Computed values

crystal, space group, case, method, phonon frequency below which 50% of the heat is carried [cm⁻¹], phonon frequency below which 90% of the heat is carried [cm⁻¹]
K2Sn2Si2O7, "P-3m1, trigonal", 300 K, r²SCAN, 63, 159